Simulation summary

Crystal	Symmetry	System	Functional	Remark	Result	experimental value
ordered CdSe₀.₇₅Te₀.₂₅	P4̄m2	point defect Bi_Se (site 2 of 2), substituted fraction x = 1/12	r²SCANh	-	theoretical highest occupied to lowest unoccupied eigenvalue gap 0.000 eV	-
MnPd12Sb3	P4/mmm	neutral Pd vacancy (site 4 of 5), 32-atom cell, from the pure elements	SevenNet-l3i5 (machine-learned potential)	-	formation enthalpy 0.9 eV	-
intermetallic NbRuCu	I4mm	-	LDA	-	average DOS within approximately ±0.2 eV of the Fermi level 0.746 states/eV per atom; average band velocity magnitude at EF 2.078 10⁵ m/s	-
BaYCuTe3	Cmcm	Zn substituting for Cu, 16.7% Zn	r2SCAN	-	cell length a 4.429 Å; b 15.01 Å; lattice constant c 11.45 Å; ⟨d⟩ from the doped site to its 4 NNs 2.668 Å; atomic volume change ΔΩ/Ω0 0.497 %	-
rammelsbergite (NiAs₂)	Pnnm	(100) facet, thickness t = 4.7 Å	r²SCAN+rVV10	-	work function 5.0 eV	-
intermetallic Ni₄ZnAl	C2/m	(100) facet, thickness t = 3.8 Å	HSE06	doubtful: it includes the strain energy of another functional's geometry	surface energy γ 2.1 J/m^2	-
ordered VZn₀.₅Hg₁.₅Ga	Fmmm	-	HSE06	-	formation enthalpy 0.2 eV atom⁻¹	-
intermetallic Ta₃Mo	P2₁/m	(010) facet, thickness t = 4.6 Å	BEEF-vdW	-	work function 4.8 eV	-
ferroelectric LiTaO3	R3c	Ba substituting for Ta, 1 in 8	AM05	doubtful: it includes the strain energy of another functional's geometry	substitution energy 9.7 eV	-
HfSn₄S₃Se₇	P3m1	-	MS-PBEl	-	theoretical maximum gap around the Fermi energy 0.424 eV; theoretical highest occupied to lowest unoccupied eigenvalue gap 0.424 eV	-
MnNi4Ge	C2/m	(100) surface, 7.5 Å film	PBEsol+DMFT	-	theoretical energy band gap 0.0 eV	-
aluminum oxide (Al₂O₃)	P2₁/c	(001) facet, thickness t = 10.1 Å	r2SCAN	-	surface energy γ 1.4 J/m^2	Al2O3 (phase not stated): mean surface energy 0.905 J/m² (polycrystal)
CaPb₂O₂Cl₂	C2/m	2D form, 2L	HSE06	-	theoretical energy band gap 3.7 eV	-
ordered In₁.₅Al₁.₅NAs₂	P3m1	-	TM	-	average DOS within approximately ±0.4 eV of the Fermi level 0.062 states/eV per atom	-
V2CdBr6	C2/m	-	rVV10	not the ground state	effective mass of electrons 0.37 m₀	-
Hg2ZnTe3	I-4m2	(100) surface, 6.7 Å film	r2SCAN	-	ionization energy 5.1 eV	-
titanium carbide (Ti₈C₅)	R3̄m	point defect Ta_Ti (3-fold site), substituted fraction x = 1/16	HSE06	doubtful: it includes the strain energy of another functional's geometry	substitution energy 0.2 eV	-
strontium tantalum oxide (SrTa₄O₁₁)	P6₃22	point defect Cr_Ta (site 1 of 2), substituted fraction x = 1/8	PBEsol	-	net spin magnetic moment per cell 1 Bohr magnetons; highest spin moment of any atom 0.914 Bohr magnetons	-
Mg₃Se₂Te	Cc	(010) facet, thickness t = 19.4 Å	r2SCAN	-	ionization energy 6.3 eV	-
intermetallic Sc₃CoCu₂	Cmmm	(010) facet, thickness t = 20.2 Å	PBEsol	-	average DOS within approximately ±0.2 eV of the Fermi level 0.700 states/eV per atom; spin polarization ratio near the Fermi energy 1.45 %; highest spin moment of any atom 0.304 Bohr magnetons	-
CuIrS2	P21/m	(010) surface, 12.5 Å film	PBEsol	-	nearest-neighbor distance averaged over all atoms 2.184 Å; film thickness t from the outermost nuclear positions 10.55 Å; shortest interatomic distance 2.116 Å	-
ordered In₀.₅Ga₀.₅P₀.₅Sb₀.₅	Pmm2	(100) facet, thickness t = 10.5 Å	rev-vdW-DF2	doubtful: it includes the strain energy of another functional's geometry	surface energy γ 0.5 J/m^2	-
3C-SiC	F-43m	Cu substituting for Si, 1 in 27	r²SCAN+D3(BJ)	doubtful	substitution energy 5.4 eV	-
intermetallic Fe₇Ga₃	C2/m	-	r²SCAN+rVV10	-	net magnetization 1.7 μB/atom	-
cadmium zinc selenide (CdZn₂Se₃)	I4̄m2	point defect v_Cd[0], relative to the pure elements, supercell of 30 atoms	optB86b-vdW	doubtful: it includes the strain energy of another functional's geometry	formation enthalpy 2.8 eV	-
Ru2B3	P63/mmc	Cl substituting for B (6-fold site), 1 in 24	HISS	-	average DOS within approximately ±0.4 eV of the Fermi level 0.180 states/eV per atom	-
CdCN₂	I4̄2d	(110) facet, thickness t = 6.9 Å	HSE06	-	theoretical minimum direct energy gap 4.286 eV	-
intermetallic Co₅Ni₂	C2/m	(001) facet, thickness t = 16.2 Å	HSE06	doubtful	work function 4.2 eV	-
L12 CrPt₃	-	point defect Cu_Cr, substituted fraction x = 1/8	PBEsol	doubtful	substitution energy 0.4 eV	-
intermetallic SrPt₂Zn₄	P4₂/mnm	point defect Srᵢ[0], relative to the pure elements, supercell of 28 atoms	r²SCAN+SOC	doubtful: it includes the strain energy of another functional's geometry	formation enthalpy 3.6 eV	-
NaLiZnTe2	P3m1	(11-20) surface, 8.8 Å film	PBEsol	-	ionization energy 5.0 eV	-
intermetallic Co₅Pd	P3̄m1	-	LDA	-	average DOS within approximately ±0.4 eV of the Fermi level 1.094 states/eV per atom; spin polarization ratio near the Fermi energy -42.85 %; highest spin moment of any atom 1.714 Bohr magnetons	-